DFT results

According to GGA-PBE, v_C^{0} (site 2 of 2) in 4H-SiC (72-atom simulation cell) (remark: doubtful: the moment doesn't fit the electron count, so bands are partly filled on this k-mesh) has a total spin moment ms of the cell of 1.333 μB and a maximum spin magnetic moment on a single atom of 0.057 μB.

At the r²SCAN level, Sb_Pb in Pb1 Si1 Sn2 [P21/m] (1 of 8 replaced) (remark: doubtful) shows a substitution energy of -0.09 eV.

According to DFT-LDA, C1 Hf1 N2 Ti2 [P-3m1] has a lowest optical phonon frequency at Γ (imaginary shown as negative) of 139.6 cm⁻¹.

According to LAK, ordered In0.5Al0.5Sb0.5As0.5 [Pmn21] has a computed energy gap of 0.74 eV.

According to r²SCAN+rVV10, the (001) surface plane of diamond cubic Si [Fd-3m] (H-passivated thin film, t = 8.2 Å) (remark: doubtful: it includes the strain energy of another functional's geometry) has a surface energy γ relative to the bulk crystal and gas-phase H2 of 0.611 J m-2.

According to GGA-PBE, Mo1 Si4 Ti1 [F222] has a density of states within about 0.2 eV of the Fermi energy of 0.360 states/eV per atom.

According to GGA-PBEsol, Cl substituting for O (next to 4 Al) in Al4SnO8 [C2/m] (1 in 24) has an a of 11.83 Å, a unit cell dimension b of 3.035 Å, a c lattice constant of 9.472 Å, an avg. dopant–NN distance (4 neighbors) of 2.432 Å and a relative change in volume per atom of 3.960 %.

According to GGA-PBE, the (010) surface plane of cotunnite-type CaH2 [Pnma] (t_film = 3.6 Å) has a CBM depth below vacuum of 1.90 eV.